Calculated properties

crystal & symmetry & method & result \\
\hline
Ga5P4As & R3m & DFT-PBEsol & formation energy -0.38 eV per atom \\
orthorhombic TiSiO$_{4}$ (titanium orthosilicate) & Cmmm, no. 65 & DFT-PBEsol & calculated lowest direct band-gap energy E$_{dir}$ 1.076 eV \\
orthorhombic AsInPt$_{2}$ & Pmn2$_{1}$, no. 31 & rev-vdW-DF2 & formation energy -0.31 eV per atom \\
Ba2ZrPbO6 & I4/m & PET-OMAD-S (machine-learned potential) & atomic volume 15.1 Å3/atom \\